DFT results

According to rev-vdW-DF2, a sheet of GeSb2Te4 (space group R3m) (2 layers) (remark: doubtful) has a WF of 5.3 eV.

According to GGA-PBE, a (110) slab of Re2AlB2 (space group #65) (thickness t = 8.8 Å) has a WF of 4.8 eV.

At the GGA-PBEsol level, the (0001) surface of VAlO3 (space group R-3) (13.6 Å film) shows a WF of 3.4 eV.

According to GGA-PBE, a (001) slab of HfWO4 (space group #4) (thickness t = 10.4 Å) has a WF of 2.7 eV.

According to GGA-PBEsol, the (100) surface of Ti2Co4AgAl (space group Cmmm) (6.0 Å film) has a WF of 4.6 eV.

At the LDA level, a film, in (100) orientation, of IrRh5 (approximately 13 Å thick, {111} in cubic notation) shows a WF of 5.5 eV.

At the BLYP level, a (100) slab of α-Ga (thickness t = 6.8 Å) shows a WF of 4.0 eV. Experimentally, Ga (A11, Cmce) has a work function of 4.16 eV (photoelectric).

At the HSE06@PBE level, the (10-10) surface of MgZrN2 (space group R-3m) (4.7 Å film) (remark: doubtful: the step to a band edge, which was taken from another method's bands, may not hold here) shows a WF of 3.6 eV.

At the r²SCAN level, the (100) surface of Si2CGe (space group Pmn21) (5.1 Å film) shows a WF of 5.0 eV.

At the GGA-PBE level, the (010) surface of CV2 (space group Pbcn) (11.5 Å film) shows a WF of 3.6 eV.

At the GGA-PBEsol level, a (110) slab of double perovskite Ba2LiOsO6 (thickness t = 5.7 Å) shows a WF of 3.9 eV.

According to r2SCAN+rVV10, a (11-20) slab of NaMoSO (space group #160) (thickness t = 4.6 Å) has a WF of 2.8 eV.

According to GGA-PBE, the (0001) surface of trigonal Te (space group P3121) (11.9 Å film) has a WF of 5.4 eV. In experiments on Te (P3121), the work function is 4.73 eV (approximate, photoelectric threshold).

At the r2SCAN+SOC level, a (11-20) slab of ordered Ta0.5Nb0.5C (space group #166) (thickness t = 7.9 Å) shows a WF of 3.8 eV.

At the r²SCAN level, a (100) slab of ScNi2Si2 (space group #139) (thickness t = 5.7 Å) shows a WF of 4.5 eV.

At the r²SCAN level, a film, in (110) orientation, of Fe (approximately 11 Å thick) (remark: doubtful) shows a WF of 4.5 eV.